Calculated properties

otherwise H-passivated (110) surface of Si, band of the antisymmetric Si-Cl stretch of Cl bonded to Si (one mode per cell) at the reacting site after the step SiH2Cl2(g) → SiHCl2* + H* (at two bonded surface atoms (bare Ge and bare Ge)), 1.3 nm² surface cell by DFT (PBEsol) (remark: not checked against measurements; the product may have lower forms) -> per-cell infrared absorption intensity for light polarized normal to the surface 0.1 km/mol
low-cristobalite SiO2(101) (single-silanol coverage: 4.9 nm⁻²), band of the antisymmetric C-H stretch of CH3 bonded to C (12 modes per cell) at the reacting site after the step O-H* + Mo(NtBu)2(NMe2)2 → O-Mo(NtBu)2(NMe2)* + HNMe2, 1.6 nm² surface cell by rev-vdW-DF2 (remark: not checked against measurements; the product may have lower forms) -> per-cell infrared absorption intensity for light polarized normal to the surface 39 km/mol